Task: estimate the r2SCAN result for an added Pd atom in a-W36Si14N50 (relaxed from the largest voids, site-averaged) (remark: a learned potential made the glass).
Answer: Bader charge of Pd (at the easiest hop's saddle) -0.05 e, Bader volume of Pd (at the easiest hop's saddle) 18.7 Å³, magnetic moment of Pd (at the easiest hop's saddle) 0 μB and distance from Pd to its nearest atom (at the easiest hop's saddle) 2.21 Å

Task: estimate the r2SCAN result for vacancy-assisted palladium migration in TaN [P-62m] (substituting for Ta, as a complex with a vacant Ta site).
Answer: Bader charge of Pd (at the transition state) -0.12 e, magnetic moment of Pd (at the transition state) 0.01 μB, relaxation volume (at the transition state) 6.9 Å³ and shortest Pd-N distance (at the transition state) 2.00 Å

Task: estimate the r2SCAN result for an added Pd atom in a-Ni55W45 (relaxed from the largest voids, site-averaged) (remark: a learned potential made the glass).
Answer: Bader charge of Pd (at the easiest hop's saddle) -0.61 e, Bader volume of Pd (at the easiest hop's saddle) 16.1 Å³, magnetic moment of Pd (at the easiest hop's saddle) 0 μB and distance from Pd to its nearest atom (at the easiest hop's saddle) 2.40 Å

Q: What does r2SCAN give for an added Pd atom in a-HfO2 (net charge 0, mean of the cells) (remark: a learned potential made the glass)?
A: The Bader charge of Pd (at the transition state of migration) is 0.06 e, the net spin moment (at the transition state of migration) is 0.0 μB, the distance from Pd to its nearest atom (at the transition state of migration) is 2.04 Å and the strain energy of the glass (at the transition state of migration) is 1.73 eV.

Task: estimate the r2SCAN result for substitutional palladium on the tungsten site (Pd_{W}) in W2C [P-31m].
Answer: Bader charge of Pd -0.16 e, magnetic moment of Pd 0 μB, relaxation volume 1.4 Å³ and shortest Pd-C distance 2.12 Å